r²SCAN gives the nearest metal to an H on metal at an O vacancy holding one H (charge +1) in In-Ga-Zn oxide (amorphous, 5:1:6 metal atomic ratio) (remark: such values missed their lab check; a learned potential made the glass; some sites include a lasting rearrangement of the glass) an absolute ⁶⁷Zn C_Q (mean of 4 sites where that metal is Zn) of 16.9 MHz, a 4-site minimum of the magnitude of C_Q = eQV_zz/h for Zn-67 where the atom in question is Zn of 12.5 MHz, a ⁶⁷Zn NMR quadrupolar coupling magnitude abs(C_Q), highest of 4 Zn sites of 20.4 MHz and a 1σ dispersion in the magnitude of C_Q (e²qQ/h) for ⁶⁷Zn over 4 zinc sites of 3.3 MHz.

LAK on r2SCAN geometries predicts that the nearest metal to an H on metal at interstitial H (charge -1) in In-Ga-Zn oxide (amorphous, 4:2:3 metal atomic ratio) (remark: such values missed their lab check; a learned potential made the glass; some sites include a lasting rearrangement of the glass; most sites probably have a lower form) has an absolute ⁶⁷Zn C_Q (mean of 7 sites where that metal is Zn) of 21.6 MHz, a 7-site minimum of the magnitude of C_Q = eQV_zz/h for Zn-67 where the atom in question is Zn of 9.5 MHz, a ⁶⁷Zn NMR quadrupolar coupling magnitude abs(C_Q), highest of 7 Zn sites of 34.0 MHz, a 1σ dispersion in the magnitude of C_Q (e²qQ/h) for ⁶⁷Zn over 7 zinc sites of 7.4 MHz, a size of the quadrupole coupling C_Q of ⁶⁷Zn (mean over the 4 sites where it's bonded to 3 O and 1 H) of 25.2 MHz and a size of the quadrupole coupling C_Q of ⁶⁷Zn (mean over the 3 sites where it's bonded to 4 O and 1 H) of 16.9 MHz.